[r2SCAN] amorphous Ga2O3, O atom (bonded to 3 Ga; 3.43 Å from the defect) at interstitial H (charge +1; as a hydroxyl; nearest metals Ga at 2.3 Å, Ga at 2.6 Å, Ga at 2.7 Å, Ga at 2.8 Å and Ga at 2.9 Å) (remark: such values missed their lab check; a learned potential made the glass; includes a lasting rearrangement of the glass): nuclear quadrupole coupling constant C_Q of ¹⁷O = 5.70 MHz, ηQ = 0.59
[PBE0-D3(BJ)//ωB97X-D3(BJ)] gaseous Nb(O)H3, name: trihydridooxoniobium (remark: not checked against measurements): ionisation energy (vertical) = 11.45 eV, first adiabatic ionization energy (cation relaxes to a rearranged structure) = 8.26 eV, vertical first electron affinity = 1.11 eV, adiabatic electron affinity (AEA) = 1.54 eV, anion VDE = 1.86 eV
[a collision-limit estimate on r2SCAN-D4//PBE0-D3(BJ)] the gas-phase reaction Ir(hfac)(cod) → Ir(hfac) + cod, cod: 1,5-cyclooctadiene, hfac: hexafluoroacetylacetonato (remark: not checked against measurements): log₁₀ of the upper-bound high-pressure-limit rate coefficient in s⁻¹ at 200 °C = -33.8, log₁₀ of the upper-bound high-pressure-limit rate coefficient in s⁻¹ at 300 °C = -24.2, log₁₀ of the upper-bound high-pressure-limit rate coefficient in s⁻¹ at 400 °C = -17.5
[PBEsol] silicon, interstitial Ni atom (Ni_i), neutral (remark: rough, as an atom is too loosely held to be harmonic): on-site spring constant k_min of nickel in the most compliant direction = 1.2 eV/Å², middle eigenvalue of the on-site force-constant matrix of Ni = 7.5 eV/Å², on-site force constant of Ni along the stiffest direction = 7.5 eV/Å²